Computed values

formula & symmetry & system & functional & remark & result \\
\hline
MoReS2Se2 & Pm, monoclinic & 2D slab, 1 monolayer & LDA & - & work function Φ 4.59 eV \\
FeAlGe (iron aluminum germanide) & P4/nmm, tetragonal & (001) face, 16.4 Å thick & PET-OMat-S (machine-learned potential) & - & surface energy γ 1.18 J m⁻² \\
PbCdSn2Te3Se & Pmmm, orthorhombic & - & PBEsol & - & incompressibility 50 GPa \\
ScPt3Al2 intermetallic & P63/mmc, hexagonal & point defect Pt_Sc[0], 48-atom cell, chemical potentials of the pure elements & AM05 & doubtful: it includes the strain energy of another functional's geometry & formation energy E_f 3.13 eV \\
Mg3VO4 (magnesium vanadium oxide) & Cmmm, orthorhombic & - & HSE06 & - & theoretical largest energy gap near the Fermi level 3.182 eV; theoretical energy gap between occupied and unoccupied states 3.182 eV; largest local magnetic moment (spin contribution) 2.355 Bohr magnetons \\
BaIrAlO6 (barium iridium aluminum oxide) & P312, trigonal & - & r2SCAN & - & lattice parameter a 5.094 Å; lattice parameter c 5.683 Å \\
NbAu4 & I4/mmm & (101) surface, 11.4 Å film & SOGGA & - & work function Φ 4.83 eV \\
hexagonal tungsten disilicide & P6222, hexagonal & point defect C_Si, 1-in-18 replacement & r2SCAN & - & theoretical energy gap between occupied and unoccupied states 0.000 eV \\
Zn2GeSe4 & I-42d, tetragonal & - & PET-OMAD-S (machine-learned potential) & - & elastic stiffness constant C44 31.68 GPa; highest Γ-point phonon frequency of the simulation cell 283.4 1/cm; VRH Poisson's ratio 0.285 \\
HfNiAuAl intermetallic & P-3m1, trigonal & - & r2SCAN+rVV10 & - & atomic volume 16.1 A^3/atom \\
MgY2GeO6 & R-3, rhombohedral & (11-20) face, 10.8 Å thick & vdW-DF3-opt1 & - & ionisation energy 6.48 eV \\
La2AgSn2 intermetallic & P4/mbm, tetragonal & (100) face, 7.6 Å thick & PET-OMat-S (machine-learned potential) & - & surface energy γ 0.79 J m⁻² \\